crystal & symmetry & case & theory & remark & result \\
\hline
Ta$_4$W$_2$Mo$_3$ & P$\bar{3}$m1, #164 & - & PET-OMAD-S (machine-learned potential) & without LO-TO splitting & maximum zone-center phonon frequency (no LO-TO splitting) 227 cm-1 \\
As3N5 & C2/c & at 20 GPa & DFT (PBEsol) & - & hole conductivity effective mass (directional harmonic mean) 1.002 m₀ \\